First-principles data

* F$_6$Te in R-3: HSE06 theoretical minimum direct energy gap 6.92 eV